Relaxed structures from a DFT study of interstitial O at the threading edge (a-type) dislocation in AlN (P63mc)

They can include metastable forms and reference structures, such as a clean host or a free molecule. Learned potentials proposed many of the starting structures, and made any amorphous part.

The defect in the dipole's cell (Al340N340O), relaxed in r2SCAN:
681
Lattice="26.4386 0 -0.0002 1.6211 26.9622 -0.0001 0 0 9.9566" pbc="T T T"
Al 25.094 16.379 0.002
Al 1.541 16.657 0.004
Al 26.328 19.3 0.02
Al 2.859 19.496 0.007
Al 27.392 22.06 0.006
Al 23.542 18.901 0.09
Al 24.219 21.9 0.093
N 8.989 9.052 1.819
N 22.213 16.198 1.829
N 19.354 16.488 1.85
N 20.989 19.145 1.836
N 18.078 19.378 1.839
N 18.913 0.193 1.895
N 22.183 0.155 1.902
N 25.482 0.251 1.903
N 2.369 0.415 1.901
N 15.598 0.359 1.891
N 5.692 0.584 1.899
N 12.28 0.55 1.893
N 8.986 0.652 1.897
N 20.566 2.818 1.893
N 23.803 2.828 1.896
N 0.637 2.927 1.898
N 17.32 2.898 1.892
N 3.954 3.093 1.899
N 14.021 3.067 1.893
N 7.316 3.296 1.9
N 10.668 3.284 1.897
N 19.006 5.513 1.889
N 22.187 5.474 1.89
N 25.376 5.515 1.893
N 2.164 5.639 1.899
N 15.801 5.632 1.893
N 12.521 5.846 1.901
N 5.46 5.855 1.906
N 8.989 6.239 1.93
N 20.662 8.181 1.88
N 23.727 8.176 1.883
N 17.619 8.279 1.878
N 26.781 8.268 1.885
N 3.341 8.456 1.882
N 14.632 8.463 1.875
N 6.215 8.743 1.856
N 11.761 8.74 1.852
N 19.217 10.949 1.869
N 22.198 10.872 1.872
N 25.185 10.929 1.878
N 1.692 11.115 1.882
N 16.28 11.141 1.87
N 4.595 11.365 1.875
N 13.378 11.373 1.865
N 7.491 11.613 1.857
N 10.485 11.614 1.854
N 20.727 13.6 1.857
N 23.681 13.578 1.868
N 17.82 13.821 1.863
N 26.598 13.771 1.883
N 3.064 14.019 1.883
N 14.908 14.041 1.865
N 5.992 14.23 1.874
N 11.981 14.237 1.864
N 8.987 14.304 1.867
N 25.088 16.403 1.882
N 1.533 16.678 1.893
N 16.442 16.717 1.858
N 4.476 16.874 1.885
N 13.495 16.891 1.865
N 7.475 16.976 1.877
N 10.496 16.981 1.871
N 23.575 18.994 1.921
N 26.351 19.321 1.904
N 2.872 19.507 1.894
N 15.095 19.538 1.864
N 5.908 19.623 1.887
N 12.054 19.64 1.873
N 8.982 19.67 1.88
N 20.189 21.919 1.852
N 27.381 22.039 1.916
N 16.953 22.105 1.873
N 4.179 22.204 1.901
N 7.381 22.3 1.892
N 10.564 22.318 1.885
N 13.747 22.252 1.879
N 22.163 24.427 1.907
N 25.514 24.529 1.913
N 18.79 24.625 1.888
N 2.413 24.712 1.906
N 15.48 24.807 1.885
N 5.71 24.871 1.899
N 12.214 24.935 1.889
N 8.97 24.956 1.893
N 24.091 21.812 1.979
Al 19.456 18.298 2.424
Al 16.539 18.514 2.45
Al 22.536 20.539 2.404
Al 18.541 21.143 2.405
Al 15.306 21.319 2.449
Al 20.423 23.658 2.431
Al 17.09 23.894 2.447
Al 18.93 2.002 2.47
Al 22.183 1.965 2.475
Al 25.457 2.05 2.479
Al 2.326 2.208 2.479
Al 15.639 2.158 2.469
Al 5.663 2.387 2.476
Al 12.314 2.357 2.47
Al 8.99 2.467 2.473
Al 20.587 4.617 2.475
Al 23.788 4.626 2.477
Al 0.576 4.721 2.48
Al 17.379 4.697 2.473
Al 3.85 4.881 2.482
Al 14.123 4.86 2.475
Al 7.213 5.088 2.498
Al 10.774 5.077 2.497
Al 19.108 7.31 2.476
Al 22.192 7.269 2.478
Al 25.284 7.31 2.481
Al 1.913 7.429 2.485
Al 16.055 7.426 2.477
Al 4.91 7.619 2.486
Al 13.067 7.615 2.479
Al 7.732 7.925 2.49
Al 10.243 7.919 2.487
Al 20.686 9.97 2.474
Al 23.707 9.965 2.479
Al 17.692 10.075 2.472
Al 26.712 10.061 2.483
Al 3.227 10.253 2.482
Al 14.749 10.264 2.47
Al 6.126 10.518 2.475
Al 11.851 10.518 2.469
Al 8.989 10.751 2.47
Al 22.198 12.649 2.473
Al 19.217 12.733 2.466
Al 25.187 12.708 2.482
Al 1.683 12.908 2.484
Al 16.297 12.941 2.465
Al 4.591 13.153 2.48
Al 13.386 13.164 2.467
Al 7.507 13.363 2.477
Al 10.47 13.365 2.473
Al 23.694 15.335 2.48
Al 20.713 15.363 2.46
Al 17.828 15.62 2.455
Al 26.605 15.554 2.492
Al 3.063 15.811 2.487
Al 14.917 15.837 2.461
Al 6.002 16.004 2.482
Al 11.974 16.013 2.47
Al 8.987 16.074 2.476
Al 22.212 17.909 2.461
Al 25.051 18.164 2.526
Al 1.453 18.472 2.497
Al 4.422 18.658 2.487
Al 13.548 18.677 2.463
Al 7.457 18.757 2.478
Al 10.511 18.763 2.471
Al 25.835 21.056 2.516
Al 2.617 21.279 2.487
Al 5.808 21.405 2.478
Al 12.136 21.425 2.463
Al 8.976 21.454 2.472
Al 23.87 23.618 2.499
Al 27.234 23.822 2.487
Al 4.1 23.989 2.481
Al 13.817 24.042 2.461
Al 7.358 24.09 2.475
Al 10.586 24.109 2.469
Al 22.161 26.261 2.469
Al 25.472 26.335 2.482
Al 18.842 26.417 2.462
Al 2.362 26.502 2.481
Al 15.524 26.606 2.463
Al 5.683 26.664 2.476
Al 12.235 26.736 2.468
Al 8.971 26.756 2.472
N 7.701 7.833 4.342
N 10.274 7.829 4.34
N 8.988 10.721 4.327
N 10.461 13.345 4.349
N 20.7 15.331 4.338
N 17.81 15.591 4.342
N 22.215 17.853 4.308
N 19.421 18.244 4.302
N 16.533 18.496 4.345
N 18.928 2.024 4.383
N 22.184 1.985 4.386
N 25.458 2.073 4.388
N 2.327 2.236 4.388
N 15.637 2.183 4.382
N 5.667 2.414 4.391
N 12.308 2.383 4.386
N 8.989 2.49 4.389
N 20.589 4.629 4.379
N 23.788 4.639 4.381
N 0.572 4.737 4.383
N 17.383 4.71 4.378
N 3.845 4.903 4.388
N 14.127 4.878 4.382
N 7.228 5.12 4.393
N 10.757 5.109 4.39
N 19.113 7.306 4.368
N 22.193 7.27 4.371
N 25.28 7.31 4.373
N 1.899 7.422 4.372
N 16.069 7.415 4.365
N 4.878 7.594 4.364
N 13.099 7.588 4.359
N 20.684 9.96 4.362
N 23.709 9.956 4.367
N 26.718 10.047 4.37
N 17.686 10.058 4.36
N 3.232 10.234 4.37
N 14.743 10.242 4.359
N 6.129 10.489 4.356
N 11.846 10.488 4.351
N 22.197 12.633 4.357
N 19.203 12.71 4.351
N 25.199 12.69 4.367
N 1.696 12.89 4.373
N 16.281 12.917 4.355
N 4.604 13.132 4.367
N 13.371 13.141 4.355
N 7.514 13.344 4.353
N 23.703 15.309 4.357
N 26.608 15.541 4.377
N 3.07 15.794 4.377
N 14.904 15.816 4.353
N 6.007 15.99 4.367
N 11.964 15.998 4.356
N 8.986 16.062 4.36
N 25.017 18.156 4.391
N 1.433 18.457 4.39
N 4.414 18.651 4.381
N 13.545 18.668 4.358
N 7.453 18.754 4.373
N 10.509 18.759 4.365
N 22.462 20.613 4.393
N 18.525 21.133 4.353
N 25.784 21.064 4.439
N 2.596 21.288 4.403
N 15.312 21.323 4.365
N 5.8 21.415 4.387
N 12.139 21.432 4.371
N 8.975 21.463 4.377
N 23.85 23.638 4.414
N 20.428 23.716 4.365
N 27.223 23.845 4.403
N 17.089 23.916 4.369
N 4.096 24.011 4.393
N 7.358 24.109 4.385
N 10.586 24.126 4.378
N 13.817 24.06 4.374
N 22.159 26.287 4.39
N 18.84 26.448 4.38
N 25.47 26.356 4.397
N 2.362 26.531 4.393
N 15.52 26.632 4.379
N 5.685 26.692 4.39
N 8.972 26.779 4.385
N 12.233 26.759 4.381
Al 10.667 3.31 4.95
Al 5.446 5.863 4.94
Al 12.534 5.853 4.935
Al 8.986 6.295 4.859
Al 8.989 8.993 4.94
Al 17.804 13.796 4.95
Al 19.341 16.451 4.934
Al 16.433 16.694 4.947
Al 20.971 19.011 4.914
Al 18.092 19.346 4.941
Al 16.95 22.121 4.944
Al 18.782 24.653 4.949
Al 18.909 0.22 4.958
Al 22.182 0.181 4.965
Al 25.483 0.278 4.968
Al 2.37 0.444 4.967
Al 15.594 0.385 4.956
Al 5.694 0.608 4.962
Al 12.277 0.573 4.955
Al 8.986 0.671 4.957
Al 20.566 2.837 4.961
Al 23.804 2.849 4.964
Al 17.318 2.919 4.957
Al 0.637 2.952 4.964
Al 3.953 3.12 4.961
Al 14.021 3.09 4.954
Al 7.316 3.322 4.953
Al 19.011 5.522 4.958
Al 22.188 5.485 4.961
Al 25.373 5.527 4.962
Al 15.811 5.64 4.952
Al 2.154 5.651 4.958
Al 20.662 8.178 4.962
Al 23.727 8.174 4.965
Al 17.621 8.271 4.96
Al 26.779 8.263 4.968
Al 3.335 8.442 4.967
Al 14.638 8.445 4.959
Al 6.219 8.708 4.956
Al 11.757 8.703 4.952
Al 19.209 10.934 4.96
Al 22.197 10.861 4.965
Al 25.191 10.917 4.971
Al 1.701 11.098 4.971
Al 16.27 11.12 4.956
Al 4.607 11.342 4.966
Al 13.366 11.349 4.957
Al 7.503 11.584 4.961
Al 10.474 11.584 4.958
Al 20.716 13.578 4.959
Al 23.685 13.559 4.972
Al 26.608 13.755 4.975
Al 3.079 13.998 4.973
Al 14.892 14.018 4.954
Al 6.005 14.21 4.968
Al 11.968 14.217 4.958
Al 8.987 14.288 4.962
Al 22.205 16.171 4.972
Al 25.079 16.386 4.99
Al 1.536 16.659 4.983
Al 4.481 16.858 4.976
Al 13.487 16.874 4.956
Al 7.477 16.966 4.968
Al 10.493 16.971 4.962
Al 23.487 18.987 4.987
Al 26.309 19.298 5.012
Al 2.85 19.496 4.988
Al 15.103 19.526 4.951
Al 5.901 19.62 4.975
Al 12.056 19.636 4.959
Al 8.98 19.669 4.966
Al 23.983 21.814 4.997
Al 20.106 21.992 4.965
Al 27.354 22.054 4.995
Al 4.17 22.217 4.977
Al 7.378 22.312 4.968
Al 10.565 22.328 4.961
Al 13.75 22.262 4.954
Al 22.158 24.466 4.966
Al 25.505 24.548 4.982
Al 2.409 24.737 4.975
Al 15.478 24.829 4.952
Al 5.71 24.893 4.969
Al 8.971 24.974 4.962
Al 12.214 24.952 4.957
N 20.898 19.096 6.748
N 6.214 8.744 6.835
N 11.76 8.739 6.831
N 8.989 9.052 6.797
N 19.217 10.949 6.847
N 16.279 11.138 6.848
N 13.377 11.373 6.843
N 7.49 11.613 6.835
N 10.485 11.614 6.832
N 20.725 13.602 6.836
N 23.676 13.587 6.848
N 17.816 13.815 6.839
N 14.906 14.04 6.843
N 11.98 14.237 6.843
N 8.986 14.304 6.845
N 22.201 16.222 6.832
N 19.337 16.471 6.819
N 16.436 16.714 6.837
N 13.492 16.891 6.844
N 10.494 16.981 6.849
N 23.487 19.096 6.847
N 18.056 19.369 6.82
N 15.087 19.539 6.839
N 20.285 21.863 6.799
N 16.967 22.102 6.845
N 18.911 0.192 6.874
N 22.18 0.156 6.88
N 25.48 0.249 6.881
N 2.368 0.414 6.879
N 15.602 0.351 6.869
N 12.281 0.548 6.871
N 5.691 0.583 6.877
N 8.986 0.651 6.875
N 20.565 2.818 6.872
N 23.802 2.827 6.875
N 0.636 2.927 6.877
N 17.319 2.897 6.871
N 3.953 3.093 6.877
N 14.023 3.064 6.872
N 7.316 3.296 6.878
N 10.669 3.283 6.876
N 19.006 5.513 6.867
N 22.187 5.474 6.868
N 25.376 5.516 6.872
N 2.163 5.639 6.877
N 15.801 5.631 6.871
N 12.521 5.845 6.879
N 5.46 5.855 6.884
N 8.989 6.239 6.908
N 20.662 8.181 6.858
N 23.727 8.177 6.861
N 17.618 8.279 6.856
N 26.781 8.27 6.864
N 3.34 8.457 6.86
N 14.632 8.462 6.853
N 22.198 10.874 6.851
N 25.183 10.933 6.857
N 1.69 11.118 6.86
N 4.594 11.366 6.853
N 26.592 13.781 6.861
N 3.062 14.021 6.862
N 5.991 14.23 6.852
N 25.068 16.427 6.866
N 1.526 16.682 6.87
N 4.472 16.874 6.863
N 7.473 16.976 6.856
N 26.321 19.327 6.889
N 2.855 19.505 6.874
N 5.902 19.622 6.865
N 12.051 19.641 6.851
N 8.978 19.669 6.858
N 23.947 21.811 6.902
N 27.35 22.036 6.896
N 4.17 22.201 6.879
N 7.378 22.3 6.87
N 10.563 22.318 6.863
N 13.749 22.251 6.856
N 22.154 24.437 6.887
N 25.503 24.522 6.897
N 18.804 24.597 6.861
N 2.408 24.708 6.884
N 15.483 24.803 6.863
N 5.708 24.869 6.877
N 12.215 24.934 6.867
N 8.97 24.956 6.872
Al 22.031 20.645 7.196
Al 18.928 2.002 7.45
Al 15.641 2.154 7.448
Al 12.314 2.356 7.449
Al 14.748 10.263 7.449
Al 11.85 10.517 7.447
Al 8.988 10.751 7.448
Al 19.216 12.733 7.445
Al 16.294 12.937 7.443
Al 13.384 13.163 7.445
Al 20.705 15.367 7.439
Al 17.817 15.609 7.433
Al 14.911 15.835 7.44
Al 11.971 16.013 7.448
Al 22.194 17.963 7.428
Al 19.41 18.261 7.405
Al 16.519 18.51 7.431
Al 13.542 18.677 7.441
Al 10.508 18.763 7.449
Al 18.529 21.117 7.403
Al 25.749 21.064 7.444
Al 15.307 21.317 7.429
Al 12.136 21.425 7.442
Al 8.975 21.454 7.45
Al 20.445 23.657 7.43
Al 17.091 23.889 7.433
Al 13.817 24.042 7.44
Al 10.586 24.109 7.447
Al 18.847 26.405 7.443
Al 15.525 26.603 7.443
Al 12.235 26.736 7.446
Al 22.182 1.965 7.453
Al 25.456 2.049 7.456
Al 2.326 2.207 7.457
Al 5.663 2.387 7.454
Al 8.99 2.466 7.451
Al 20.587 4.617 7.453
Al 23.788 4.626 7.456
Al 0.576 4.72 7.458
Al 17.379 4.696 7.451
Al 3.85 4.881 7.46
Al 14.124 4.859 7.453
Al 7.213 5.088 7.476
Al 10.775 5.076 7.475
Al 19.108 7.309 7.454
Al 22.192 7.27 7.456
Al 25.283 7.311 7.46
Al 1.912 7.43 7.463
Al 16.055 7.426 7.455
Al 4.909 7.62 7.464
Al 13.067 7.614 7.457
Al 7.732 7.926 7.469
Al 10.242 7.919 7.466
Al 20.686 9.971 7.453
Al 23.706 9.966 7.457
Al 17.691 10.075 7.45
Al 26.711 10.063 7.461
Al 3.225 10.255 7.459
Al 6.125 10.518 7.453
Al 22.196 12.651 7.452
Al 25.183 12.714 7.461
Al 1.678 12.913 7.461
Al 4.589 13.154 7.458
Al 7.506 13.364 7.456
Al 10.469 13.365 7.451
Al 23.685 15.348 7.46
Al 26.59 15.57 7.466
Al 3.057 15.814 7.464
Al 5.999 16.004 7.46
Al 8.985 16.074 7.454
Al 24.967 18.216 7.463
Al 1.427 18.474 7.475
Al 4.412 18.659 7.463
Al 7.453 18.757 7.456
Al 2.599 21.278 7.459
Al 5.803 21.405 7.455
Al 23.848 23.6 7.456
Al 27.225 23.819 7.463
Al 4.096 23.987 7.458
Al 7.357 24.089 7.453
Al 22.16 26.265 7.451
Al 25.468 26.333 7.454
Al 2.36 26.5 7.457
Al 5.682 26.663 7.454
Al 8.971 26.756 7.45
N 21.538 20.724 9.115
N 19.113 7.307 9.346
N 22.193 7.271 9.349
N 1.898 7.423 9.35
N 16.069 7.415 9.343
N 4.878 7.595 9.343
N 13.099 7.587 9.337
N 7.701 7.833 9.321
N 10.274 7.828 9.319
N 20.685 9.961 9.341
N 23.709 9.958 9.345
N 26.717 10.049 9.348
N 17.686 10.059 9.338
N 3.232 10.233 9.347
N 14.743 10.24 9.338
N 6.13 10.489 9.334
N 11.846 10.487 9.329
N 8.988 10.721 9.306
N 22.197 12.638 9.336
N 19.204 12.714 9.33
N 25.196 12.696 9.345
N 1.697 12.888 9.35
N 16.279 12.913 9.333
N 4.605 13.131 9.345
N 13.37 13.14 9.333
N 7.514 13.343 9.331
N 10.461 13.345 9.327
N 20.698 15.345 9.315
N 23.699 15.325 9.334
N 17.803 15.582 9.322
N 14.9 15.814 9.331
N 6.008 15.99 9.345
N 11.963 15.997 9.334
N 8.986 16.062 9.338
N 22.205 17.932 9.299
N 19.389 18.217 9.292
N 25.033 18.153 9.346
N 16.518 18.492 9.324
N 13.541 18.668 9.337
N 10.508 18.759 9.344
N 18.505 21.131 9.322
N 15.308 21.324 9.342
N 12.138 21.432 9.349
N 20.428 23.707 9.347
N 17.088 23.916 9.349
N 18.928 2.021 9.361
N 22.184 1.986 9.365
N 25.459 2.077 9.365
N 2.328 2.237 9.366
N 15.637 2.181 9.359
N 5.667 2.415 9.369
N 12.309 2.383 9.364
N 8.989 2.49 9.367
N 20.589 4.629 9.357
N 23.788 4.64 9.359
N 0.573 4.739 9.361
N 17.383 4.709 9.357
N 3.845 4.903 9.366
N 14.127 4.878 9.36
N 7.229 5.12 9.372
N 10.758 5.109 9.369
N 25.279 7.311 9.351
N 26.617 15.536 9.352
N 3.073 15.793 9.355
N 1.443 18.456 9.367
N 4.419 18.65 9.358
N 7.455 18.754 9.35
N 25.831 21.079 9.395
N 2.611 21.288 9.376
N 5.804 21.415 9.364
N 8.976 21.463 9.355
N 23.876 23.634 9.396
N 27.233 23.852 9.382
N 4.099 24.013 9.371
N 7.359 24.109 9.363
N 10.586 24.126 9.357
N 13.817 24.061 9.352
N 22.164 26.283 9.371
N 18.841 26.439 9.356
N 25.475 26.369 9.371
N 2.365 26.535 9.37
N 15.52 26.631 9.357
N 5.686 26.693 9.368
N 8.972 26.78 9.363
N 12.233 26.759 9.36
Al 8.986 6.295 9.837
O 22.874 20.646 9.849
Al 18.908 0.215 9.936
Al 22.183 0.183 9.944
Al 25.488 0.285 9.946
Al 2.372 0.447 9.945
Al 15.597 0.381 9.933
Al 5.694 0.609 9.94
Al 12.277 0.573 9.933
Al 8.986 0.672 9.936
Al 20.565 2.837 9.939
Al 23.804 2.85 9.942
Al 17.319 2.918 9.935
Al 0.638 2.954 9.942
Al 3.953 3.121 9.939
Al 14.022 3.089 9.932
Al 7.316 3.322 9.931
Al 10.668 3.31 9.928
Al 19.011 5.522 9.936
Al 22.187 5.485 9.939
Al 25.373 5.528 9.94
Al 15.811 5.64 9.93
Al 2.154 5.652 9.937
Al 5.446 5.864 9.918
Al 12.534 5.852 9.914
Al 20.662 8.179 9.94
Al 23.726 8.175 9.943
Al 17.621 8.271 9.938
Al 26.778 8.264 9.945
Al 3.335 8.442 9.945
Al 14.638 8.445 9.937
Al 6.219 8.708 9.935
Al 11.757 8.703 9.93
Al 8.989 8.993 9.918
Al 19.21 10.936 9.938
Al 22.197 10.865 9.943
Al 25.19 10.92 9.948
Al 1.702 11.097 9.948
Al 16.269 11.118 9.935
Al 4.608 11.342 9.944
Al 13.366 11.349 9.935
Al 7.503 11.584 9.939
Al 10.474 11.584 9.936
Al 20.717 13.587 9.936
Al 23.683 13.569 9.949
Al 17.801 13.792 9.93
Al 14.892 14.017 9.932
Al 6.006 14.209 9.946
Al 11.967 14.216 9.937
Al 8.987 14.287 9.94
Al 22.2 16.204 9.928
Al 19.327 16.442 9.922
Al 16.429 16.692 9.925
Al 13.485 16.874 9.935
Al 7.478 16.966 9.946
Al 10.492 16.971 9.94
Al 20.895 19.039 9.928
Al 18.073 19.352 9.913
Al 15.096 19.528 9.932
Al 12.054 19.637 9.938
Al 8.981 19.669 9.944
Al 20.183 21.919 9.95
Al 16.958 22.118 9.923
Al 7.381 22.313 9.946
Al 10.565 22.328 9.939
Al 13.75 22.262 9.932
Al 22.154 24.455 9.945
Al 18.795 24.636 9.932
Al 15.48 24.828 9.931
Al 5.712 24.895 9.947
Al 8.972 24.975 9.941
Al 12.214 24.953 9.935
Al 26.611 13.752 9.952
Al 3.08 13.997 9.95
Al 4.484 16.857 9.954
Al 5.904 19.621 9.953
Al 4.178 22.219 9.954
Al 25.525 24.577 9.955
Al 2.416 24.744 9.954
